Simulation summary

| Compound | System | Theory | Remark | Result |
|---|---|---|---|---|
| gas-phase dissociative ionization e⁻ + Al2Me6 → AlMe3⁺ + AlMe3 + 2 e⁻ | - | CCSD(T)//ωB97X-D3(BJ) | not checked against measurements | thermochemical threshold energy at 0 K 9.81 eV |
| the gas-phase dissociation C2F5COF⁻ → CF3CFCFO + F⁻ | parent molecule: pentafluoropropionyl fluoride | ωB97M-V//ωB97X-D3(BJ) | not checked against measurements | dissociation energy at 0 K 1.91 eV |
| the reaction CHC* → CH* + C* on Cu(111) | - | harmonic transition-state theory on rev-vdW-DF2 | this method missed its lab check on barriers; the saddle has no imaginary mode on a rigid slab | log10 of the forward rate constant in s⁻¹ (200 °C) -16.5; log10 of the forward rate constant in s⁻¹ (300 °C) -11.5; log10 of the forward rate constant in s⁻¹ (400 °C) -7.9; log10 of the backward rate constant in s⁻¹ (300 °C, per site at unit coverages) 10.1 |
| SiBrCH₃ surface species on a NbSi₂(101̄2) slab with silicon termination | - | rev-vdW-DF2 | this method missed its lab check | formation energy (against CH4(g), SiH4(g), HBr(g) and H2(g)) -1.27 eV |
| the gas-phase dissociation GeH3(OMe) → GeH3 + OCH3 | - | CCSD(T)//ωB97X-D3(BJ) | not checked against measurements | bond dissociation energy at 0 K 3.78 eV |
| amorphous InGaZnO₄ | Zn atom (bonded to 4 O; 2.16 Å from the defect) at an O vacancy holding two H (charge 0; as two H on metals; the missing O was bonded to 1 In, 1 Ga and 1 Zn; nearest metals Ga at 1.8 Å, Zn at 2.2 Å, In at 2.3 Å, Zn at 2.8 Å and Ga at 3.6 Å) | HSE06 on r2SCAN geometries | such values missed their lab check; a learned potential made the glass; includes a lasting rearrangement of the glass; the sign means little, as η is near 1 | quadrupole coupling C_Q of ⁶⁷Zn -20.2 MHz |
| Ni_Al at the Σ5 (310)[001] STGB of CsCl-type RuAl | solute on the Al site 2.0 Å away from the interface plane, boundary area of 0.84 nm² per solute atom | r²SCAN | not checked against measurements | segregation energy from a substitutional site in bulk RuAl (negative if bound) -0.26 eV |
| Re(0001) with a terrace O coverage of 3.8 nm⁻² | etch step *ReO + *O → ReO2(g) (the Re is an adatom, and takes O from the terrace), in-plane supercell area: 1.05 nm2 | r2SCAN+rVV10 | not checked against measurements; the open-shell product is less sure | overall barrier (largest rise from any state to a later one, desorption included) 5.82 eV |